Computed values

Crystal & Space group & Case & Theory & Remark & Result \\
\hline
monoclinic PrHo3S6 & P2_1/m & (100)-oriented surface, outermost layer S, subsurface Ho and S, from the bulk band edges & HSE06 & 4f levels left out & EA 4.00 eV \\
monoclinic Ta2Mo2C3 & C2/m & (201)-oriented surface, outermost layer Mo, subsurface C & r2SCAN & - & mean in-plane tensile surface stress 2.8 N/m \\
Y2ZnSe4 spinel & - & Y_i, defect formation energy minimized over growth conditions & r²SCAN+rVV10 with HSE06 band edges & further charges may be stable & formation energy E_f of the defect with charge +3 for a Fermi level at the top of the valence band -2.55 eV; formation energy E_f of the defect with charge +2 for a Fermi level at the top of the valence band -1.61 eV; formation energy E_f of the defect with charge +1 for a Fermi level at the top of the valence band -0.61 eV; formation energy E_f of the defect with charge 0 for a Fermi level at the top of the valence band 0.43 eV \\
Sr2CoO2Br2 & I4/mmm & - & r²SCAN+U+rVV10 & - & formation enthalpy -2.33 eV/atom \\
hexagonal Ba3Te2O9 & P6_3/mmc & N_O, 6h site at (0.86, 0.71, 0.25) & r²SCAN with HSE06 band edges & - & zero-phonon line energy E_ZPL for capture of a hole by the defect with charge -1 2.30 eV; relaxation energy for hole capture in charge state -1 1.07 eV; avg. phonon energy (h⁺ capture at q = -1) 52 meV; lower-bound Huang-Rhys factor for capture of a hole by the defect with charge -1 20.8; ΔEb (classical, nonradiative hole capture, q = -1) 0.35 eV; vertical emission energy for radiative hole capture by the -1 state 1.22 eV \\
tetragonal In2Te3 & I4_1md & V_In & HSE06 & further charges may be stable & (+1/−1) charge transition level above the VBM 0.84 eV; (+1/−1) charge transition level below the CBM 1.07 eV; (−1/−3) charge transition level above the VBM 1.47 eV; (−1/−3) charge transition level below the CBM 0.45 eV \\
Hf3O3N2 & Cm & O vacancy, site 2a at 0.81 0 0.32 & r²SCAN with HSE06 band edges & further charges may be stable & N_unpaired (q = +2) 0.00; N_unpaired (q = +1) 1; N_unpaired (q = 0) 0.00 \\
ZrTa3C4 & I4/mmm & (001) surface, ending in ZrTaC2 over Ta2C2 & r2SCAN & - & work function φ 3.23 eV \\